Calculated properties

Formula; Symmetry; Method; Density [g/cm³]; Energy above competing phases [meV/atom]; Cohesive energy [eV/atom]; States at Fermi level [per eV per atom]
Co5Ge2B; I4/mcm, #140; DFT (r2SCAN); 8.77; 79; 4.72; 0.44
CaY2Te3; Immm; r2SCAN+rVV10; 5.60; 35; 4.71; 0.43